Simulation summary

BiSbTe3 [R3m, No. 160], isolated sheet, N = 3 layers by DFT (LDA) (remark: doubtful) → E_vac − E_CBM 4.46 eV